First-principles data

[r²SCAN] LaLuO3 [Pnma]: lowest zone-center optical phonon frequency (negative if imaginary) = 75.69 1/cm, orientationally averaged electronic relative permittivity εr,∞ = 4.359, polarization-averaged long-wavelength refractive index = 2.088
[GGA-PBEsol] PdCoSi2 [Pmc21]: lowest zone-center optical phonon frequency (negative if imaginary) = 129.1 1/cm, λep = 0.410, 300 K electron mean free path = 4.906 nm
[PET-MAD-S 1.6 (machine-learned potential)] Zn2HgCd3Te6 [Cm], +3% biaxial strain in (100), no Poisson relaxation: lowest zone-center optical phonon frequency (negative if imaginary) = 29.59 1/cm
[r²SCAN] Zn4BeSe5 [R3m]: lowest zone-center optical phonon frequency (negative if imaginary) = 40.52 1/cm, κl,avg (300 K) = 14.09 W m⁻¹ K⁻¹, lattice thermal conductivity perpendicular to the c axis at room temperature = 15.10 W m⁻¹ K⁻¹, mean phonon thermal conductivity κph at room temperature, excluding phonon-isotope scattering = 14.81 W m⁻¹ K⁻¹
[HSE] magnesium selenate [I-4]: lowest zone-center optical phonon frequency (negative if imaginary) = 92.20 1/cm
[HSE] SnInSb [P3m1], uniaxial strain ∥ [0001]: +1.5%, transverse dimensions constant: lowest zone-center optical phonon frequency (negative if imaginary) = 68.24 1/cm
[GGA-PBEsol] In3Sc4N7 [R3m], -3% axial strain in the [0001] direction: lowest zone-center optical phonon frequency (negative if imaginary) = 71.18 1/cm, orientationally averaged electronic relative permittivity εr,∞ = 9.766, polarization-averaged long-wavelength refractive index = 3.125
[r²SCAN] Y2Ni2GeSi [P-6m2], on the lattice of La2Ni2GeSi: lowest zone-center optical phonon frequency (negative if imaginary) = 72.31 1/cm